Calculated properties

| Crystal | Space group | System | Theory | Result |
|---|---|---|---|---|
| Ti₃Hf₂CN₄ | R3m | sheared by +1.5% between the [0001] and [11̄00] axes | PBE | electronic DOS in a window of about ±0.2 eV centered on the Fermi energy 0.354 states/eV per atom; E(ε) − E(0) 1.429 meV atom⁻¹; stress in shear 2.885 GPa |
| CsCl-type InPd | - | +3% (001) biaxial strain | WC | electronic DOS in a window of about ±0.2 eV centered on the Fermi energy 0.370 states/eV per atom; E(ε) − E(0) 9.022 meV atom⁻¹; half-trace of the in-plane stress tensor (compression negative) 2.713 GPa |